{"formula": "LiMgHfNbO6", "sg": "R3", "xc": "DFT (r2SCAN)", "density ρ [g/cc]": 5.86, "decomposition energy (negative if stable) [meV atom⁻¹]": 55, "E_coh [eV/atom]": 6.40}
{"formula": "Ga(CO3)F", "sg": "P63/m", "xc": "r²SCAN+rVV10", "density ρ [g/cc]": 3.25, "decomposition energy (negative if stable) [meV atom⁻¹]": 18, "E_coh [eV/atom]": 5.29}
{"formula": "AgNbS2", "sg": "P63mc", "xc": "r²SCAN+rVV10", "density ρ [g/cc]": 6.11, "E_coh [eV/atom]": 4.95, "DOS at EF [per eV per atom]": 0.025}
{"formula": "WB", "sg": "I41/amd", "xc": "DFT (r2SCAN)", "density ρ [g/cc]": 11.10, "E_coh [eV/atom]": 6.24, "DOS at EF [per eV per atom]": 0.47, "measured": "WB (tetragonal, I41/amd): cohesive energy 7.73 eV per atom (atomization energy from thermochemical data at 298 K); WB (α, I41/amd): density 15.744 g/cm³"}